DD-RSH-CAM run on CaPb₂SnTe₄ in P4/mmm, tetragonal finished: theoretical smallest direct gap = 0.959 eV
PBEsol run on LaCuIn₂Si in Imm2, orthorhombic finished: density of states N(E) averaged over approximately EF ± 0.2 eV = 0.516 states/eV per atom
PBEsol run on A15 Zr₃Sn in Pm-3n, cubic finished: incompressibility = 112 GPa
PBEsol run on MgSiO3 in R3c finished: incompressibility = 233 GPa [experiment: MgSiO3 (perovskite (orthorhombic), Pnma): bulk modulus = 246.4 GPa (298 K, adiabatic)]